La3MoW2N6 (space group C2/m, monoclinic) | r2SCAN | theoretical band gap Eg 0.00 eV
CaLi4As2 (space group C2/m) | CAM-B3LYP | theoretical band gap Eg 4.22 eV
Sb5Se5S2 (space group C2/m, monoclinic) | r2SCAN | theoretical band gap Eg 0.00 eV
CoPdP (space group P4/nmm, tetragonal) | HSE06 | theoretical band gap Eg 0.00 eV